DFT results

1. gaseous CuF(OH), name: fluoro(hydroxo)copper: r2SCAN-D4//ωB97X-D3(BJ) (remark: not checked against measurements; a ground state's spin is unsure) adiabatic ionization potential 11.14 eV
2. gaseous CrOBr, name: bromooxochromium: B2GP-PLYP-D3(BJ)//ωB97X-D3(BJ) (remark: not checked against measurements; spin-contaminated; a ground state's spin is unsure) adiabatic ionization potential 8.92 eV
3. gaseous V(NH2)3, name: triamidovanadium: CCSD(T)//ωB97X-D3(BJ) (remark: not checked against measurements) adiabatic ionization potential 6.79 eV, electron affinity (adiabatic) 0.48 eV, anion vertical detachment energy 1.04 eV
4. gaseous CuCl(PMe3), name: chloro(trimethylphosphine)copper: B2GP-PLYP-D3(BJ)//ωB97X-D3(BJ) (remark: not checked against measurements; the double hybrid and the other functionals disagree) adiabatic ionization potential 9.26 eV